Calculated properties

[r2SCAN] CsAgIrF6 (space group C2): volume per atom = 21.2 Å³/atom